DFT results

Task: estimate the r2SCAN+U result for tetragonal cesium silver copper fluoride (Cs₂AgCuF₆) (I4/mmm, #139).
Answer: mean Bader effective charge Q_B of Cs 0.92 e, mean Bader effective charge Q_B of Ag 1.22 e, mean Bader effective charge Q_B of Cu 1.42 e and mean Bader effective charge Q_B of F -0.75 e

Q: What does r2SCAN give for Nb6MoRu5 (Immm)?
A: The mean Bader effective charge Q_B of Nb is 1.06 e, the mean Bader effective charge Q_B of Mo is -0.54 e and the mean Bader effective charge Q_B of Ru is -1.16 e.

Task: estimate the r2SCAN result for tetragonal barium copper fluoride (Ba₂CuF₆) (I4/mmm, #139).
Answer: mean Bader effective charge Q_B of Ba 1.73 e, mean Bader effective charge Q_B of Cu 1.38 e and mean Bader effective charge Q_B of F -0.81 e

Q: What does r2SCAN+U give for MnVF4 (P21/c)?
A: The mean Bader effective charge Q_B of Mn is 1.66 e, the mean Bader effective charge Q_B of V is 1.63 e and the mean Bader effective charge Q_B of F is -0.82 e.

Task: estimate the r2SCAN result for K2Cu3InF12 (C2/m).
Answer: mean Bader effective charge Q_B of K 0.93 e, mean Bader effective charge Q_B of Cu 1.55 e, mean Bader effective charge Q_B of In 2.19 e and mean Bader effective charge Q_B of F -0.72 e

Task: estimate the r2SCAN+rVV10 result for orthorhombic La₃SbTe₂ (Immm, #71).
Answer: mean Bader effective charge Q_B of La 1.53 e, mean Bader effective charge Q_B of Sb -1.74 e and mean Bader effective charge Q_B of Te -1.43 e

Task: estimate the r2SCAN+rVV10 result for monoclinic Bi₂MoO₄(TeO₃)₂ (C2/c, #15).
Answer: mean Bader effective charge Q_B of Bi 2.09 e, mean Bader effective charge Q_B of Mo 2.81 e, mean Bader effective charge Q_B of Te 2.39 e and mean Bader effective charge Q_B of O -1.18 e

Q: What does r2SCAN give for orthorhombic iron germanide (Fe₃Ge) (Pmmn, #59)?
A: The mean Bader effective charge Q_B of Fe is 0.15 e and the mean Bader effective charge Q_B of Ge is -0.46 e.

Q: What does r2SCAN+U give for rhombohedral thallium bismuth nickel oxide (TlBi₂NiO₆) (R3, #146)?
A: The mean Bader effective charge Q_B of Tl is 1.55 e, the mean Bader effective charge Q_B of Bi is 2.04 e, the mean Bader effective charge Q_B of Ni is 1.35 e and the mean Bader effective charge Q_B of O is -1.16 e.

Task: estimate the r2SCAN result for monoclinic rhodium arsenide (RhAs₄) (P2₁/c, #14).
Answer: mean Bader effective charge Q_B of Rh -0.09 e and mean Bader effective charge Q_B of As 0.02 e

Q: What does r2SCAN+U give for trigonal RbCr(SO₄)₂ (P-3, #147)?
A: The mean Bader effective charge Q_B of Rb is 0.92 e, the mean Bader effective charge Q_B of Cr is 2.02 e, the mean Bader effective charge Q_B of S is 4.11 e and the mean Bader effective charge Q_B of O is -1.39 e.

Q: What does r2SCAN+rVV10 give for Rb3Bi2InS6 (C2/m)?
A: The mean Bader effective charge Q_B of Rb is 0.79 e, the mean Bader effective charge Q_B of Bi is 1.37 e, the mean Bader effective charge Q_B of In is 1.45 e and the mean Bader effective charge Q_B of S is -1.10 e.

Q: What does r2SCAN+rVV10 give for hexagonal holmium cobalt telluride (Ho₆CoTe₂) (P-62m, #189)?
A: The mean Bader effective charge Q_B of Ho is 0.97 e, the mean Bader effective charge Q_B of Co is -2.40 e and the mean Bader effective charge Q_B of Te is -1.72 e.

Task: estimate the r2SCAN result for tetragonal V-Al compound V₃Al (P4/mmm, #123).
Answer: mean Bader effective charge Q_B of V 0.09 e and mean Bader effective charge Q_B of Al -0.27 e

Q: What does r2SCAN give for PbWO₄-III?
A: The mean Bader effective charge Q_B of Pb is 1.53 e, the mean Bader effective charge Q_B of W is 3.07 e and the mean Bader effective charge Q_B of O is -1.15 e.

Task: estimate the r2SCAN+U result for quadruple perovskite BiCu₃Cr₄O₁₂ (Im-3, #204).
Answer: mean Bader effective charge Q_B of Bi 2.04 e, mean Bader effective charge Q_B of Cu 1.20 e, mean Bader effective charge Q_B of Cr 2.03 e and mean Bader effective charge Q_B of O -1.15 e